First-principles data

At the detailed balance with unit sticking on rev-vdW-DF2 level, SiBr3I adsorbed on Si-terminated TaSi2(10-12) (remark: this method missed its lab check on binding energies) shows a log10(kd/s⁻¹) for desorption at 200 °C of 11.6, a log10(kd/s⁻¹) for desorption at 300 °C of 12.5 and a log10(kd/s⁻¹) for desorption at 400 °C of 13.1.
According to ωB97X-D3(BJ), gaseous SnMe3(iPr)⁺ (doublet, cation of: isopropyltrimethyltin) has a ZPE of 5.461 eV.
According to transition-state theory on HSE06-D3(BJ)//r²SCAN+rVV10, the reaction Ru(CO)3(tmm·H)* + H2 → RuH(CO)3* + tmm·H2 on amorphous TiO2 (4.1 OH per nm²) with Ru(tmm)(CO)3 chemisorbed as O-Ru(CO)3(tmm·H)* via H transfer from O-H* to the tmm ligand (10 Pa gas pressure, 1.46 nm² cell) (remark: not checked against measurements; one patch of a glass that a learned potential made; with estimated vibrations) has a lg(r_net / s⁻¹) per site, competing pathways excluded, T = 150 °C of -11.3, a lg(r_net / s⁻¹) per site, competing pathways excluded, T = 250 °C of -8.6, a lg(r_net / s⁻¹) per site, competing pathways excluded, T = 350 °C of -6.7 and a lg(r_net / s⁻¹) per site, competing pathways excluded, T = 450 °C of -5.3.
At the r²SCAN-D4//ωB97X-D3(BJ) level, the gas-phase DEA reaction RuOBr3 + e⁻ → RuBr3 + O⁻ (remark: not checked against measurements) shows a thermodynamic threshold energy at 0 K of 3.09 eV.
According to HISS, the O-site Cl dopant in amorphous InGaZnO (In/Ga/Zn = 3/2/1) (O site, d(Ga–O) = 1.86, 1.95 Å and d(In–O) = 2.15 Å in the defect-free cell) (remark: a learned potential made the glass; not checked against measurements; one site in one model; includes a lasting rearrangement of the glass) has an energy of reaction of ½Cl2 with the oxygen vacancy of charge 0 to give a filled site of charge +1 (Fermi level at the bottom of the conduction band, negative if energetically favourable) of -3.21 eV and an energy of reaction of ½Cl2 with the oxygen vacancy of charge +2 to give a filled site of charge +1 (Fermi level at the bottom of the conduction band, negative if energetically favourable) of -2.94 eV.
At the rev-vdW-DF2 level, an ordered monolayer of the carboxylic acid C13H26O2 (R-COOH → RCOO* + ½ H2, R = dodecyl) on bare Cu(100) surface (4.51 molecules per square nanometre, with 2 in the computational cell) (remark: this kind of calculation missed its lab check) shows a film thickness from the topmost atom of the uncoated substrate to the topmost atom of the monolayer, ignoring hydrogen of 15.1 angstrom.
According to ωB97M-V//ωB97X-D3(BJ), anion dissociation (SiHFBr2⁻ → SiFBr2⁻ + H, gas phase) (remark: not checked against measurements) has an energy of dissociation at 0 K of 1.49 eV.
According to r2SCAN, gallium nitride (GaN) [P6_3mc, no. 186] (WZ, isotropic in-plane tensile strain in (11-20), out-of-plane σzz = 0) (remark: past the first instability in r2SCAN) has an effective elastic constant of the slowest sound wave at a biaxial strain of 14% of -54.0 GPa.